r2SCAN+rVV10 predicts that a Si atom (bonded to 3 I, and to O of the surface) of intact adsorbed SiI4 on hydroxylated monoclinic HfO₂ (1̄11) facet with 2.3 terminal OH and 2.3 μ-OH groups per nm² (coverage 0.76 per nm²) (remark: partly dissociated, with a bond stretched by over 18%; at best metastable, as a reacted form is lower) has a smallest bond length d(Si–I) of 2.45 Å, a maximum bond distance r_max(Si–I) of 2.61 Å, a d(Si–O_surf) of 1.69 Å and a height above the topmost non-hydrogen atom of the adsorbate-free surface of 1.7 Å.